Calculated properties

| Formula | Symmetry | Theory | Remark | Result |
|---|---|---|---|---|
| AlAg | P4/mmm | revPBE | - | resistivity times mean free path, ρλ (along c) 8.572 10⁻¹⁶ Ω m² |
| gold (Au) | R-3m | DFT (PBE) | - | resistivity times mean free path, ρλ (along c) 8.436 10⁻¹⁶ Ω m² |
| ruthenium aluminide (RuAl) | R-3m | DFT (PBE) | - | resistivity times mean free path, ρλ (along c) 5.752 10⁻¹⁶ Ω m² |
| FeCu | P4/mmm | DFT (PBEsol) | - | resistivity times mean free path, ρλ (along c) 7.417 10⁻¹⁶ Ω m² |
| AlNi | P4/mmm | PW91 | - | resistivity times mean free path, ρλ (along c) 7.312 10⁻¹⁶ Ω m² |
| Cu3ZnPd2 | P-3m1 | DFT (PBEsol) | - | resistivity times mean free path, ρλ (along c) 8.761 10⁻¹⁶ Ω m² |
| titanium nitride (TiN) | I4/mmm | DFT (PBEsol) | - | resistivity times mean free path, ρλ (along c) 6.023 10⁻¹⁶ Ω m² |
| SrHg | R-3m | DFT (PBEsol) | - | resistivity times mean free path, ρλ (along c) 14.68 10⁻¹⁶ Ω m² |
| SrCa2Hg3 | P-3m1 | DFT (PBEsol) | - | resistivity times mean free path, ρλ (along c) 13.37 10⁻¹⁶ Ω m²; energy of mixing from SrHg and CaHg in the Pm-3m structure 12.21 meV/atom |
| TcNi | P4/mmm | DFT (PBEsol) | - | resistivity times mean free path, ρλ (along c) 4.875 10⁻¹⁶ Ω m² |
| LiAg | P4/mmm | revPBE | - | resistivity times mean free path, ρλ (along c) 10.44 10⁻¹⁶ Ω m² |
| CdAg | R-3m | DFT (PBE) | - | resistivity times mean free path, ρλ (along c) 9.162 10⁻¹⁶ Ω m² |
| alpha-scandium | - | DFT (PBEsol) | - | resistivity times mean free path, ρλ (along c) 5.024 10⁻¹⁶ Ω m² |
| L10 CuNi | - | WC | doubtful | resistivity times mean free path, ρλ (along c) 9.101 10⁻¹⁶ Ω m² |
| AlCu | P4/mmm | LAK | - | resistivity times mean free path, ρλ (along c) 7.630 10⁻¹⁶ Ω m² |
| Li2Mg | I4/mmm | DFT (PBE) | - | resistivity times mean free path, ρλ (along c) 10.06 10⁻¹⁶ Ω m² |
| AlIn | P4/mmm | PBE+D3(BJ) | - | resistivity times mean free path, ρλ (along c) 5.069 10⁻¹⁶ Ω m² |
| L10 AgPd | P4/mmm | DFT (PBEsol) | - | resistivity times mean free path, ρλ (along c) 11.67 10⁻¹⁶ Ω m²; energy of mixing from Ag and Pd in the Fm-3m structure -32.43 meV/atom |
| hcp yttrium | - | DFT (PBEsol) | - | resistivity times mean free path, ρλ (along c) 6.149 10⁻¹⁶ Ω m² |
| sodium (Na) | R-3m | DFT (PBEsol) | - | resistivity times mean free path, ρλ (along c) 13.95 10⁻¹⁶ Ω m² |
| AlB2-type zirconium diboride | - | DFT (PBEsol) | - | resistivity times mean free path, ρλ (along c) 24.33 10⁻¹⁶ Ω m² |
| hcp cadmium | - | DFT (PBEsol) | - | resistivity times mean free path, ρλ (along c) 10.82 10⁻¹⁶ Ω m² |
| hexagonal hafnium diboride | - | DFT (PBEsol) | - | resistivity times mean free path, ρλ (along c) 22.99 10⁻¹⁶ Ω m² |
| gamma titanium aluminide | - | DFT (PBE) | - | resistivity times mean free path, ρλ (along c) 10.64 10⁻¹⁶ Ω m²; energy of mixing from Al and Ti in the Fm-3m structure -437.0 meV/atom |